Calculated properties

Crystal, Space group, System, Theory, Remark, Result
Cr3Al, Pm-3n, on the lattice of Cr3Si, r²SCAN, -, electronic density of states near the Fermi level (within about 0.2 eV) 0.636 states/eV per atom; maximum site-projected spin moment 0.000 μ_B
CrSbF6, R-3, +4.5% shear strain between [1-100] and [0001], OFR2, -, magnetic moment 0.38 μB per atom
AgMn2InTe4, I-42m, +1.5% biaxial strain in the (001) plane, HSE, -, lowest optical phonon frequency at Γ (imaginary shown as negative) 40.15 cm-1
Ba2PdAuP2, P-6m2, at 4 GPa, HSE, -, theoretical band gap 0.00 eV
Ga4P2AsSb, P-42m, -, MS2, -, formation enthalpy -0.27 eV/atom
Cs3K3TeS2Se3, R3, -, HSE, -, max. Γ phonon freq. (computed cell) 379.7 cm-1
HfRuCuSi2, I-4m2, -, HISS, -, lowest optical phonon frequency at Γ (imaginary shown as negative) 120.0 cm-1
tungsten trisulfide, P4/nmm, -, HSE, doubtful: it relaxed to a cell whose proportions differ from the given one's by over 8%, max. Γ phonon freq. (computed cell) 557.0 cm-1
ScGaN2, Cm, -, HSE, without LO-TO splitting, highest Γ-point phonon frequency 713 cm-1
KNaIn2I2Br2, P2/m, -, PET-OMAD-S (machine-learned potential), -, B0 17 GPa
LaScSbTe, R3m, on the lattice of LaYSbTe, r²SCAN+SOC, -, electronic density of states near the Fermi level (within about 0.2 eV) 0.541 states/eV per atom; average vF 4.710 10⁵ m/s
TiRhNi2, I4/mmm, at 4.5 GPa, MACE-MPA-0 (machine-learned potential), -, atomic volume 12.6 Å³ per atom